According to hybrid DFT (HSE06), an interstitial Li atom complexed with a N-on-O substitution in m-HfO2 has a binding energy (positive if they attract) (Fermi level at mid-gap) of 0.38 eV and a binding energy (positive if they attract) (between neutral defects) of 4.22 eV.